Simulation summary

| formula | space group | functional | remark | computed minimum vertical gap between the valence and conduction bands [eV] |
|---|---|---|---|---|
| SrCaSi2N4 | P-1 | HSE06 | - | 4.90 |
| rhombohedral Ba3 O6 Tm2 | No. 167 | HSE06 | 4f levels left out | 5.01 |
| hexagonal H1 La1 Te1 | No. 187 | HSE06 | - | 2.89 |
| monoclinic bromine nitrate (NO3Br) | No. 4 | HSE06 | - | 4.17 |
| α-cesium tin iodide | - | r2SCAN | - | 0.45 |
| trigonal potassium tungstate (K2WO4) | No. 164 | HSE06 | - | 6.20 |
| monoclinic Cs1 F5 O1 W1 | No. 8 | HSE06 | - | 6.06 |
| RbClO4 | C2/m | HSE06 | - | 7.72 |